[PBEsol] ordered Ge0.5Si0.5O2 (P321, trigonal), P321-ordered, unlike-pair fraction 62%: total-energy difference E − E(ordered P63) = -4.000 meV/atom